Calculated properties

When Ni6 Sn1 Sr2 in C2/m (+1% strain applied along the [100] axis) is calculated with optB86b-vdW, the density of states within about 0.2 eV of the Fermi energy is 0.910 states/eV per atom.

We ran GGA-PBEsol on Rh1 Ru7 in Fm-3m and found that its cell volume per atom is 13.4 Å³ per atom.